Relaxed structures from a DFT study of a free-standing (111) film of 6 cation layers cut from polar orthorhombic (Pca21) ZrO2; polar axis c, with 1 × (OH⁻ added on the positive face and H⁺ added on the negative face), doped with 2 Gd for Zr and 1 O vacancy per 46 Å² cell

They can include metastable forms, forms that only their symmetry keeps from distorting, and reference structures, such as a clean host or a free molecule. Many lattices were held, and may come from another functional. Learned potentials proposed many of the starting structures, and made any amorphous part.

A film (2 Gd, 2 H, 48 O and 22 Zr atoms), relaxed in r2SCAN+rVV10:
74
Lattice="7.1749 0 0 3.5716 6.3778 0 0 0 32.9" pbc="T T F"
H 5.664 5.281 7.018
O 5.662 4.526 7.617
O 0.702 0.278 8.099
O 8.718 5.666 8.105
O 3.63 2.465 8.275
Zr 3.594 4.838 8.765
Zr 5.232 1.225 9.018
Zr 1.808 1.662 9.038
O 6.877 2.535 9.036
Zr 7.182 4.593 9.136
O 3.332 0.234 9.676
O 9.099 3.686 9.8
O 5.008 4.624 10.135
O 9.909 6.324 10.29
O 4.621 1.991 10.959
O 1.559 1.368 11.056
O 7.229 4.565 11.334
Zr 3.457 0.383 11.826
Zr 5.338 3.636 11.933
Zr 8.826 3.318 11.992
Zr 7.158 0.157 12.108
O 3.32 4.427 12.255
O 6.951 2.227 12.634
O 5.454 5.722 12.801
O 5.13 0.108 12.926
O 2.837 1.943 13.174
O 5.147 3.379 14.035
O 8.182 4.003 13.954
O 7.222 0.207 14.365
Zr 7.017 2.393 14.771
Zr 8.927 5.653 14.887
Zr 5.217 5.317 14.966
O 3.341 0.062 15.117
Zr 3.556 2.194 15.068
O 3.342 4.242 15.616
O 5.42 1.366 15.739
O 1.545 2.103 15.864
O 6.415 3.968 16.142
O 4.596 6.006 16.939
O 8.729 5.412 16.994
O 3.623 2.227 17.335
Zr 1.749 1.302 17.837
Zr 3.414 4.42 17.757
Zr 5.222 0.958 17.93
O 6.92 2.07 18.037
Zr 7.127 4.206 18.016
O 6.9 6.26 18.545
O 8.983 3.388 18.687
O 5.129 4.09 18.827
O 9.969 5.993 19.14
O 4.637 1.61 19.927
O 1.54 1.073 19.961
O 7.191 4.237 20.297
Zr 3.409 0.025 20.664
Zr 5.302 3.352 20.81
Zr 8.785 2.957 20.886
O 3.323 4.075 20.965
Zr 10.629 6.28 21.053
O 6.875 2.006 21.52
O 5.339 5.47 21.634
O 8.587 5.902 21.85
O 2.913 1.485 22.097
O 5.061 3.25 23.005
O 8.714 3.376 22.974
O 7.03 0.074 23.237
Gd 6.895 2.235 23.782
Zr 3.377 2.357 23.82
Zr 8.822 5.348 23.854
Gd 5.126 5.308 23.958
O 4.753 0.987 24.492
O 7.105 4.583 24.634
O 3.247 4.257 24.758
O 1.753 1.255 24.942
H 1.962 1.247 25.882

A film (2 Gd, 2 H, 48 O and 22 Zr atoms), relaxed in r2SCAN+rVV10:
74
Lattice="7.1749 0 0 3.5716 6.3778 0 0 0 32.6" pbc="T T F"
H 5.672 5.381 6.984
O 5.669 4.627 7.584
O 0.713 0.379 8.065
O 8.726 5.768 8.072
O 3.637 2.567 8.243
Zr 3.604 4.938 8.729
Zr 5.241 1.326 8.983
Zr 1.816 1.764 9.005
O 6.886 2.636 9
Zr 7.19 4.695 9.104
O 3.341 0.336 9.642
O 9.106 3.789 9.766
O 5.017 4.725 10.1
O 6.347 0.049 10.255
O 4.63 2.094 10.926
O 1.568 1.471 11.023
O 7.238 4.667 11.302
Zr 3.465 0.485 11.793
Zr 5.348 3.738 11.901
Zr 8.836 3.421 11.958
Zr 7.168 0.26 12.072
O 3.328 4.53 12.222
O 6.959 2.331 12.599
O 5.462 5.825 12.767
O 5.14 0.21 12.89
O 2.844 2.046 13.141
O 8.19 4.106 13.92
O 5.157 3.483 14.003
O 7.233 0.314 14.329
Zr 7.027 2.499 14.737
Zr 8.938 5.756 14.848
Zr 5.228 5.423 14.936
Zr 3.562 2.299 15.034
O 3.352 0.166 15.081
O 3.35 4.349 15.578
O 5.43 1.468 15.702
O 1.552 2.21 15.836
O 6.422 4.073 16.115
O 4.601 6.117 16.902
O 8.732 5.506 16.957
O 3.628 2.333 17.296
Zr 3.416 4.524 17.718
Zr 1.753 1.41 17.816
Zr 5.231 1.058 17.878
O 6.925 2.18 18.006
Zr 7.14 4.308 17.99
O 6.908 6.365 18.513
O 8.993 3.493 18.673
O 5.132 4.215 18.796
O 9.992 6.103 19.086
O 4.656 1.717 19.846
O 1.543 1.18 19.951
O 7.188 4.336 20.283
Zr 3.43 0.137 20.629
Zr 5.297 3.431 20.745
Zr 8.789 3.054 20.91
O 3.319 4.202 20.948
Zr 7.035 0.009 21.009
O 6.853 2.101 21.502
O 5.363 5.584 21.678
O 8.63 6.069 21.758
O 3.007 1.651 22.004
O 5.027 3.359 22.9
O 8.676 3.386 23.046
O 7.117 0.168 23.236
Gd 6.812 2.323 23.778
Zr 3.357 2.427 23.805
Zr 5.015 5.271 23.781
Gd 8.762 5.497 23.936
O 4.819 1.29 24.599
O 6.738 4.684 24.594
O 3.456 4.318 24.732
O 1.905 1.022 24.79
H 2.348 0.789 25.616

A film (2 Gd, 2 H, 48 O and 22 Zr atoms), relaxed in r2SCAN+rVV10:
74
Lattice="7.1749 0 0 3.5716 6.3778 0 0 0 32.9" pbc="T T F"
H 5.699 5.285 7.01
O 5.697 4.532 7.611
O 0.739 0.284 8.094
O 8.754 5.672 8.1
O 3.665 2.47 8.271
Zr 3.63 4.843 8.76
Zr 5.269 1.231 9.013
Zr 1.844 1.668 9.034
O 6.913 2.54 9.03
Zr 7.217 4.599 9.131
O 3.368 0.239 9.672
O 9.134 3.692 9.795
O 5.045 4.628 10.129
O 9.946 6.329 10.285
O 4.658 1.996 10.955
O 1.594 1.374 11.052
O 7.264 4.569 11.33
Zr 3.493 0.387 11.821
Zr 5.375 3.641 11.928
Zr 8.862 3.324 11.987
Zr 7.193 0.163 12.105
O 3.356 4.431 12.251
O 6.987 2.233 12.63
O 5.489 5.728 12.795
O 5.166 0.112 12.923
O 2.872 1.948 13.168
O 5.186 3.384 14.03
O 8.214 4.009 13.952
O 7.259 0.214 14.363
Zr 7.052 2.399 14.768
Zr 8.963 5.656 14.888
Zr 5.255 5.322 14.962
O 3.376 0.068 15.114
Zr 3.593 2.201 15.059
O 3.381 4.248 15.609
O 5.455 1.371 15.733
O 1.583 2.11 15.856
O 6.442 3.971 16.15
O 4.64 6.009 16.934
O 8.76 5.411 16.991
O 3.657 2.235 17.328
Zr 1.784 1.312 17.823
Zr 3.458 4.42 17.752
Zr 5.259 0.965 17.918
O 6.962 2.073 18.022
Zr 7.141 4.207 18.034
O 6.945 6.272 18.546
O 9.019 3.4 18.704
O 5.151 4.11 18.856
O 10.016 5.993 19.113
O 1.575 1.075 19.947
O 4.71 1.625 19.905
O 7.2 4.227 20.315
Zr 3.443 0.06 20.649
Zr 8.821 2.978 20.881
Zr 5.334 3.332 20.891
O 3.363 4.112 21.004
Zr 3.523 6.278 20.993
O 6.936 1.953 21.533
O 5.411 5.512 21.681
O 8.622 5.932 21.805
O 3.01 1.619 22.015
O 8.597 3.454 22.969
O 5.173 3.24 23.061
O 10.609 6.345 23.2
Gd 6.968 2.089 23.804
Zr 8.93 5.351 23.767
Zr 3.314 2.261 23.887
Gd 5.147 5.311 23.977
O 4.784 0.874 24.462
O 1.817 1.175 24.663
O 3.263 4.232 24.738
O 7.168 4.484 24.967
H 7.253 4.748 25.89

A film (2 Gd, 2 H, 48 O and 22 Zr atoms), relaxed in r2SCAN+rVV10:
74
Lattice="7.1749 0 0 3.5716 6.3778 0 0 0 33.1" pbc="T T F"
H 5.666 5.176 7.02
O 5.673 4.407 7.601
O 0.717 0.146 8.096
O 8.737 5.536 8.101
O 3.638 2.366 8.268
Zr 3.611 4.706 8.762
Zr 5.265 1.103 8.986
Zr 1.816 1.552 9.016
O 6.911 2.412 8.962
Zr 7.182 4.463 9.127
O 3.334 0.119 9.63
O 9.103 3.573 9.801
O 5.048 4.479 10.123
O 9.934 6.212 10.279
O 4.709 1.842 10.914
O 1.558 1.273 11.05
O 7.21 4.431 11.351
Zr 3.463 0.258 11.759
Zr 8.833 3.196 11.974
Zr 5.293 3.524 11.955
Zr 7.102 0.085 12.122
O 3.348 4.346 12.17
O 6.903 2.166 12.602
O 5.448 5.764 12.863
O 3.115 1.87 13.031
O 8.595 6.16 12.951
O 8.674 3.606 14.076
O 5.12 3.524 14.151
O 7.034 0.105 14.357
Gd 6.931 2.338 14.886
Zr 3.35 2.448 14.943
Zr 5.044 5.449 15.043
Zr 8.844 5.509 14.96
O 4.847 1.169 15.532
O 1.844 1.241 15.561
O 6.978 4.746 15.73
O 3.29 4.368 15.765
O 4.984 5.583 17.096
O 6.755 2.376 17.237
O 8.908 5.673 17.154
O 3.571 2.47 17.438
Zr 6.98 4.531 17.849
Zr 5.148 1.214 17.907
Gd 1.583 1.337 17.912
Zr 3.389 4.507 18.02
O 3.429 0.04 18.72
O 8.694 3.622 18.691
O 5.279 4.012 18.9
O 6.866 0.13 18.98
O 4.871 1.689 19.979
O 1.691 1.387 20.188
O 7.157 4.505 20.549
O 3.348 4.344 20.614
Zr 3.465 0.287 20.814
Zr 5.346 3.493 20.913
Zr 7.168 0.196 20.998
Zr 8.785 3.303 20.992
O 6.947 2.157 21.682
O 5.302 5.683 21.717
O 8.826 6.199 21.82
O 3.153 2.021 22.117
O 5.243 3.471 23.044
O 8.36 3.85 23.005
O 7.24 0.215 23.362
Zr 8.948 5.69 23.804
Zr 7.066 2.323 23.869
Zr 5.177 5.293 23.866
O 6.934 6.296 23.956
Zr 3.463 2.259 24.062
O 5.299 1.357 24.607
O 3.33 4.375 24.62
O 1.615 1.887 24.813
O 6.402 3.934 25.215
H 6.779 4.106 26.08

A film (2 Gd, 2 H, 48 O and 22 Zr atoms), relaxed in r2SCAN+rVV10:
74
Lattice="7.1749 0 0 3.5716 6.3778 0 0 0 32.9" pbc="T T F"
H 5.652 5.218 6.979
O 5.66 4.448 7.559
O 0.697 0.186 8.051
O 8.726 5.565 8.057
O 3.627 2.409 8.228
Zr 3.602 4.74 8.718
Zr 5.26 1.134 8.94
O 6.9 2.453 8.917
Zr 1.802 1.59 8.97
Zr 7.168 4.503 9.087
O 3.327 0.162 9.582
O 9.092 3.609 9.768
O 5.035 4.527 10.081
O 9.916 6.246 10.235
O 4.716 1.876 10.874
O 1.545 1.307 10.997
O 7.195 4.474 11.309
Zr 3.449 0.302 11.713
Zr 8.827 3.238 11.923
Zr 5.289 3.559 11.912
Zr 7.082 0.127 12.083
O 3.338 4.392 12.132
O 6.928 2.212 12.563
O 5.432 5.822 12.836
O 8.562 6.196 12.914
O 3.095 1.925 12.965
O 5.145 3.553 14.064
O 8.681 3.662 14.079
O 7.001 0.148 14.305
Gd 6.946 2.381 14.847
Zr 3.39 2.497 14.875
Zr 8.85 5.546 14.935
Zr 5.072 5.532 14.991
O 1.904 1.233 15.463
O 4.896 1.231 15.48
O 3.4 4.421 15.686
O 6.854 4.766 15.777
O 8.843 5.518 17.066
O 4.696 5.948 17.094
O 7.119 2.363 17.211
O 3.324 2.48 17.235
Zr 1.706 1.394 17.799
Gd 5.176 1.308 17.877
Zr 7.151 4.465 17.933
Zr 3.374 4.555 17.874
O 3.3 0.055 18.581
O 5.244 3.852 18.624
O 8.831 3.563 18.769
O 10.176 6.293 19.096
O 1.551 1.299 19.961
O 4.587 1.781 20.056
O 7.107 4.471 20.284
Zr 3.372 0.263 20.704
Zr 5.303 3.497 20.829
O 3.322 4.273 20.833
Zr 8.729 3.218 20.938
Zr 7.1 0.106 20.998
O 6.878 2.111 21.56
O 5.312 5.619 21.665
O 8.688 6.198 21.776
O 2.78 1.846 22.129
O 5.082 3.329 22.922
O 8.102 3.865 22.903
O 7.162 0.141 23.293
Zr 8.818 5.629 23.738
Zr 6.944 2.25 23.783
Zr 5.064 5.159 23.784
Zr 3.318 2.144 24.018
O 6.783 6.213 24.061
O 5.191 1.266 24.518
O 3.189 4.288 24.499
O 1.463 1.928 24.79
O 6.174 3.798 25.147
H 6.664 4.082 25.921

A film (2 Gd, 2 H, 48 O and 22 Zr atoms), relaxed in r2SCAN+rVV10:
74
Lattice="7.1749 0 0 3.5716 6.3778 0 0 0 33" pbc="T T F"
H 5.664 5.207 7.014
O 5.673 4.437 7.594
O 0.715 0.176 8.088
O 8.737 5.566 8.095
O 3.638 2.399 8.263
Zr 3.612 4.735 8.756
Zr 5.264 1.132 8.982
Zr 1.813 1.583 9.007
O 6.909 2.443 8.956
Zr 7.182 4.493 9.12
O 3.335 0.151 9.621
O 9.102 3.602 9.795
O 5.051 4.516 10.116
O 9.93 6.242 10.272
O 4.71 1.874 10.917
O 1.554 1.301 11.039
O 7.213 4.462 11.345
Zr 3.459 0.285 11.747
Zr 5.301 3.56 11.95
Zr 8.839 3.223 11.968
Zr 7.1 0.116 12.117
O 3.35 4.372 12.157
O 6.917 2.205 12.609
O 5.442 5.795 12.859
O 8.595 6.19 12.933
O 3.093 1.875 13.031
O 5.109 3.55 14.124
O 8.714 3.627 14.084
O 7.036 0.151 14.336
Gd 6.937 2.371 14.887
Zr 3.389 2.491 14.922
Zr 8.835 5.538 14.934
Zr 5.057 5.512 15.041
O 4.894 1.217 15.515
O 1.85 1.322 15.616
O 6.924 4.803 15.605
O 3.347 4.409 15.751
O 8.863 5.661 17.084
O 4.853 5.839 17.139
O 6.914 2.156 17.327
O 3.529 2.42 17.316
Zr 1.765 1.406 17.841
Zr 5.161 1.154 17.914
Zr 3.343 4.546 17.926
Gd 6.973 4.47 17.934
O 3.348 0.189 18.638
O 8.883 3.447 18.731
O 5.023 4.042 18.932
O 10.077 6.28 19.12
O 1.511 1.24 20.006
O 4.743 1.73 19.972
O 7.131 4.454 20.371
Zr 3.395 0.258 20.757
Zr 5.294 3.475 20.906
Zr 7.097 0.083 21.048
Zr 8.715 3.19 20.963
O 3.261 4.289 20.998
O 6.89 2.094 21.639
O 5.325 5.616 21.723
O 8.675 6.242 21.843
O 2.871 1.839 22.119
O 5.095 3.329 23.006
O 8.14 3.843 22.953
O 7.163 0.126 23.332
Zr 6.958 2.242 23.84
Zr 5.076 5.167 23.844
Zr 8.831 5.609 23.787
Zr 3.352 2.141 24.049
O 6.805 6.21 24.098
O 5.206 1.261 24.58
O 3.208 4.279 24.568
O 1.495 1.89 24.808
O 6.219 3.804 25.201
H 6.697 4.08 25.986

A film (2 Gd, 2 H, 48 O and 22 Zr atoms), relaxed in r2SCAN+rVV10:
74
Lattice="7.1749 0 0 3.5716 6.3778 0 0 0 33" pbc="T T F"
H 5.624 5.067 6.98
O 5.632 4.297 7.56
O 0.674 0.037 8.056
O 8.698 5.426 8.06
O 3.597 2.259 8.226
Zr 3.569 4.595 8.72
Zr 5.222 0.995 8.946
O 6.868 2.303 8.925
Zr 1.774 1.442 8.975
Zr 7.143 4.355 9.085
O 3.295 0.01 9.585
O 9.062 3.463 9.759
O 5.006 4.374 10.083
O 9.887 6.104 10.24
O 4.656 1.738 10.875
O 1.523 1.158 11.008
O 7.174 4.331 11.309
Zr 3.425 0.148 11.717
Zr 8.792 3.085 11.932
Zr 5.257 3.42 11.914
O 3.307 4.235 12.134
Zr 10.636 6.352 12.079
O 6.861 2.059 12.537
O 5.407 5.649 12.824
O 8.56 6.059 12.914
O 3.06 1.753 12.997
O 8.627 3.496 14.035
O 5.085 3.408 14.109
O 7.003 0.02 14.312
Gd 6.895 2.233 14.837
Zr 3.303 2.343 14.898
Zr 8.812 5.414 14.92
Zr 4.996 5.339 15.003
O 4.788 1.059 15.515
O 1.818 1.12 15.563
O 3.251 4.272 15.686
O 6.942 4.691 15.66
O 6.719 2.278 17.115
O 4.957 5.413 17.097
O 8.897 5.571 17.154
O 3.527 2.409 17.436
Zr 6.914 4.468 17.769
Zr 5.133 1.152 17.875
Gd 1.565 1.265 17.896
Zr 3.362 4.409 18.022
O 8.531 3.511 18.685
O 6.935 6.331 18.686
O 6.924 0.177 18.846
O 5.344 3.713 18.878
O 4.963 1.413 20.044
O 3.287 4.294 20.149
O 1.732 1.402 20.308
O 7.019 4.521 20.666
Zr 6.992 0.269 20.839
Zr 3.421 0.235 20.872
Zr 8.748 3.432 20.904
Zr 5.175 3.462 20.912
O 4.95 5.558 21.628
O 6.84 2.173 21.655
O 8.936 5.739 21.676
O 3.472 2.47 21.932
O 3.355 0.046 23.01
O 8.482 3.619 23.073
O 5.479 3.649 23.25
O 7.034 0.274 23.322
Zr 6.993 2.282 23.737
Zr 5.18 5.619 23.742
Zr 8.796 5.637 23.743
Zr 3.404 2.472 23.924
O 5.097 1.382 24.535
O 1.702 1.472 24.578
O 3.328 4.449 24.564
O 7.055 4.888 25.068
H 7.095 5.012 26.02

A film (2 Gd, 2 H, 48 O and 22 Zr atoms), relaxed in r2SCAN+rVV10:
74
Lattice="7.1749 0 0 3.5716 6.3778 0 0 0 33.3" pbc="T T F"
H 4.56 6.012 7.017
O 4.678 5.966 7.969
O 8.833 5.459 8.426
O 3.545 2.676 8.467
O 7.054 2.679 8.764
Gd 5.265 1.353 9.243
Zr 3.456 4.598 9.183
Gd 1.729 1.489 9.295
Zr 7.357 4.525 9.584
O 3.453 0.16 10.06
O 5.252 4.331 10.201
O 9.116 3.662 10.305
O 6.876 0.071 10.407
O 4.761 1.959 11.385
O 1.696 1.404 11.522
O 7.295 4.545 11.743
Zr 3.544 0.401 12.171
Zr 5.421 3.649 12.275
Zr 7.269 0.208 12.419
Zr 8.932 3.299 12.429
O 3.452 4.458 12.446
O 7.033 2.247 13.031
O 5.52 5.743 13.135
O 5.265 0.041 13.226
O 2.993 1.992 13.574
O 5.248 3.423 14.404
O 8.317 4.003 14.364
O 0.15 0.233 14.734
Zr 7.114 2.42 15.16
Zr 9.036 5.692 15.248
Zr 5.32 5.349 15.333
O 3.457 0.079 15.446
Zr 3.66 2.23 15.461
O 3.446 4.276 15.994
O 5.52 1.391 16.116
O 1.646 2.117 16.254
O 6.505 3.992 16.531
O 4.72 6.033 17.315
O 8.819 5.438 17.368
O 3.72 2.245 17.718
Zr 3.518 4.441 18.128
Zr 1.846 1.331 18.234
Zr 5.319 0.978 18.305
O 7.017 2.098 18.435
Zr 7.223 4.239 18.41
O 7.013 6.288 18.961
O 9.086 3.422 19.087
O 5.213 4.131 19.222
O 10.106 6.019 19.484
O 4.732 1.644 20.285
O 1.666 1.1 20.363
O 7.281 4.267 20.677
Zr 3.512 0.085 21.08
Zr 5.423 3.323 21.202
Zr 1.697 3.03 21.325
O 3.417 4.116 21.404
Zr 3.633 6.282 21.361
O 7 1.918 21.936
O 5.479 5.443 22.04
O 8.802 6.086 22.153
O 2.973 1.655 22.482
O 5.237 3.152 23.305
O 8.247 3.68 23.268
O 3.698 6.331 23.637
Zr 7.077 2.063 24.146
Zr 8.964 5.443 24.098
Zr 5.21 4.982 24.157
Zr 3.474 1.962 24.388
O 6.936 6.025 24.444
O 5.341 1.078 24.896
O 3.335 4.107 24.874
O 1.614 1.729 25.131
O 6.323 3.613 25.518
H 6.822 3.907 26.283

A film (2 Gd, 2 H, 48 O and 22 Zr atoms), relaxed in r2SCAN+rVV10:
74
Lattice="7.1749 0 0 3.5716 6.3778 0 0 0 33.1" pbc="T T F"
H 5.534 5.886 6.99
O 5.28 5.801 7.914
O 8.576 5.822 8.271
O 3.549 2.45 8.37
O 6.689 2.654 8.659
Gd 3.364 4.679 8.918
Zr 5.066 1.357 9.173
Gd 1.553 1.53 9.181
Zr 7.073 4.66 9.371
O 3.37 0.271 10.025
O 8.83 3.696 9.993
O 6.765 0.289 10.179
O 5.161 4.501 10.185
O 4.709 2.031 11.159
O 1.597 1.495 11.382
O 7.192 4.655 11.605
Zr 3.431 0.49 12.078
Zr 5.314 3.741 12.111
Zr 7.152 0.306 12.224
Zr 8.796 3.415 12.197
O 3.306 4.565 12.178
O 6.92 2.347 12.856
O 5.381 5.835 12.977
O 5.183 0.159 13.06
O 2.926 2.137 13.381
O 5.141 3.542 14.248
O 8.228 4.108 14.173
O 7.218 0.341 14.562
Zr 7.015 2.532 14.976
Zr 8.935 5.794 15.076
O 3.357 0.193 15.233
Zr 5.213 5.462 15.169
Zr 3.557 2.347 15.283
O 3.34 4.39 15.828
O 5.415 1.505 15.943
O 1.546 2.221 16.072
O 6.42 4.112 16.353
O 4.623 6.145 17.145
O 8.714 5.558 17.195
O 3.614 2.36 17.544
Zr 3.413 4.558 17.958
Zr 5.216 1.097 18.128
Zr 1.741 1.45 18.06
Zr 7.118 4.358 18.237
O 6.915 2.215 18.259
O 3.338 0.029 18.789
O 8.98 3.541 18.912
O 5.111 4.244 19.046
O 10.004 6.138 19.309
O 4.631 1.762 20.111
O 1.562 1.219 20.189
O 7.176 4.386 20.506
Zr 3.409 0.204 20.907
Zr 5.319 3.441 21.028
Zr 7.133 0.025 21.187
Zr 8.768 3.149 21.152
O 3.314 4.236 21.226
O 6.897 2.038 21.765
O 5.374 5.563 21.866
O 8.7 6.205 21.98
O 2.871 1.775 22.308
O 5.134 3.272 23.132
O 8.148 3.799 23.096
O 7.198 0.073 23.463
Zr 8.862 5.564 23.925
Zr 6.976 2.183 23.973
Zr 5.107 5.102 23.984
Zr 3.372 2.083 24.213
O 6.834 6.146 24.268
O 5.239 1.199 24.723
O 3.233 4.228 24.703
O 1.512 1.848 24.958
O 6.223 3.734 25.343
H 6.721 4.026 26.11

A film (2 Gd, 2 H, 48 O and 22 Zr atoms), relaxed in r2SCAN+rVV10:
74
Lattice="7.1749 0 0 3.5716 6.3778 0 0 0 33.2" pbc="T T F"
H 4.97 5.832 7.022
O 5.078 5.753 7.976
O 8.995 5.785 8.268
O 3.744 2.617 8.483
O 6.883 2.397 8.657
Zr 3.425 4.651 9.145
Zr 5.277 1.286 9.232
Gd 1.76 1.522 9.216
Gd 7.12 4.591 9.256
O 3.514 0.288 9.992
O 9.072 3.676 10.083
O 6.792 0.109 10.326
O 5.081 4.502 10.277
O 4.897 1.967 11.219
O 1.672 1.435 11.409
O 7.254 4.574 11.65
Zr 3.539 0.426 12.079
Zr 5.408 3.687 12.2
Zr 7.255 0.242 12.346
Zr 8.878 3.362 12.278
O 3.396 4.502 12.38
O 7.038 2.276 12.955
O 5.248 0.095 13.135
O 5.504 5.796 13.053
O 3.03 2.045 13.42
O 5.244 3.475 14.313
O 8.318 4.038 14.253
O 7.306 0.267 14.638
Zr 7.109 2.463 15.064
Zr 9.023 5.721 15.146
Zr 5.311 5.397 15.24
O 3.448 0.126 15.338
Zr 3.649 2.273 15.334
O 3.438 4.314 15.895
O 5.506 1.438 16.008
O 1.648 2.148 16.135
O 6.511 4.043 16.425
O 4.714 6.076 17.213
O 8.813 5.485 17.263
O 3.712 2.29 17.611
Zr 3.512 4.484 18.024
Zr 1.844 1.377 18.125
Zr 5.312 1.027 18.194
O 7.015 2.143 18.316
Zr 7.217 4.286 18.306
O 7.007 6.335 18.855
O 9.078 3.467 18.979
O 5.21 4.172 19.113
O 10.098 6.065 19.377
O 4.729 1.69 20.177
O 1.659 1.146 20.254
O 7.274 4.313 20.57
Zr 3.506 0.131 20.972
Zr 5.416 3.37 21.095
Zr 8.866 3.075 21.216
O 3.412 4.162 21.292
Zr 3.625 6.328 21.253
O 6.994 1.965 21.83
O 5.472 5.49 21.932
O 8.796 6.131 22.047
O 2.969 1.702 22.371
O 5.231 3.199 23.198
O 8.245 3.726 23.16
O 3.692 6.376 23.53
Zr 7.072 2.109 24.036
Zr 8.959 5.489 23.992
Zr 5.205 5.029 24.05
Zr 3.468 2.01 24.277
O 6.93 6.073 24.336
O 5.335 1.126 24.785
O 3.33 4.154 24.769
O 1.609 1.774 25.021
O 6.322 3.66 25.408
H 6.818 3.948 26.178
